Computed values

optB86b-vdW gives zinc-blende GaSb in F-43m (+2.4% biaxial strain in the (111) plane) a theoretical E_gap of 0.00 eV. Experiment gives unstrained GaSb (zincblende, F-43m) a band gap of 0.75 eV (300 K, direct).
DFT-HSE06 gives MgRuSn in Pmmm (on the lattice of MgRuGa) a softest optical mode frequency at q = 0 (negative if unstable) of 125.6 cm-1.
rev-vdW-DF2 predicts that fluorite CdF2 in Fm-3m (-2.25% uniaxial strain along [111]) has an elastic strain energy of 1.595 meV atom⁻¹ and a longitudinal stress in uniaxial tension (+) or compression (−) of -1.390 GPa.
BEEF-vdW gives tetragonal AlInK2Te4 in I-42m (remark: without LO-TO splitting) a highest phonon wavenumber at q = 0 (without LO–TO splitting) of 288 cm-1.